First-principles data

At the r²SCAN level, interstitial oxygen in amorphous indium gallium zinc oxide (In:Ga:Zn = 1:4:1) (at a site where it rests at charge 0 as a peroxide ion, with O bonded to Ga at 1.90 Å, Zn at 2.00 Å, and O bonded to Ga at 2.00 Å, Ga at 2.18 Å) (remark: a learned potential made the glass; not checked against measurements, and a related check on crystals missed; a single hole may be bound too weakly; one site in one model) shows an effective correlation energy U of 0.31 eV.

At the r²SCAN level, interstitial O in amorphous Ga-Zn oxide (Ga:Zn = 1:1) (at a site where it rests at charge 0 as a peroxide ion, with O bonded to Zn at 1.96 Å, Zn at 1.98 Å, and O bonded to Ga at 1.91 Å, Zn at 2.17 Å) (remark: a learned potential made the glass; not checked against measurements, and a related check on crystals missed; a single hole may be bound too weakly; one site in one model) shows an effective correlation energy U of -0.07 eV.